Simulation summary

When GeSi2N4 (Pm, no. 6) (-1.5% axial strain in the [010] direction) is calculated with PET-OMAD-S (machine-learned potential), the strain energy Es is 3.319 meV atom⁻¹ and the axial stress under uniaxial loading (tensile positive) is -6.474 GPa.
When Ta2O5 (Pmm2, no. 25) (uniaxial strain ∥ [010]: +3%, transverse dimensions constant) is calculated with PET-MAD-S 1.6 (machine-learned potential), the strain energy Es is 8.854 meV atom⁻¹ and the axial stress under uniaxial loading (tensile positive) is 6.938 GPa.
When W2MoSi6 (C222) (-1% uniaxial strain along [001]) is calculated with PBE (remark: doubtful: it includes the strain energy of another functional's geometry), the strain energy Es is 3.089 meV atom⁻¹.
When Mg5Zn2O7 (I4/mmm, no. 139) (-1.2% axial strain in the [001] direction) is calculated with SevenNet-l3i5 (machine-learned potential), the strain energy Es is 0.868 meV atom⁻¹ and the axial stress under uniaxial loading (tensile positive) is -2.403 GPa.
We ran PBEsol on alpha-CsPbCl3 ((111) biaxial strain, ε = -1.6%) and found that its strain energy Es is 1.376 meV atom⁻¹ and its ⟨σ∥⟩ (tension positive) is -0.360 GPa.
When Co2NiSi6 (I4/mmm, no. 139) (+1% axial strain in the [110] direction) is calculated with PET-OMAD-S (machine-learned potential), the strain energy Es is 0.696 meV atom⁻¹ and the axial stress under uniaxial loading (tensile positive) is 1.709 GPa.
When HgMg2SeTe2 (P3m1, no. 156) ((0001) biaxial strain, ε = +1.2%) is calculated with PET-OMAD-S+D3(BJ) (machine-learned potential), the strain energy Es is 1.703 meV atom⁻¹ and the ⟨σ∥⟩ (tension positive) is 0.787 GPa.
We ran PBEsol on LaY3N4 (Cmmm, no. 65) ((001) biaxial strain, ε = +2%) and found that its strain energy Es is 12.51 meV atom⁻¹ and its ⟨σ∥⟩ (tension positive) is 6.459 GPa.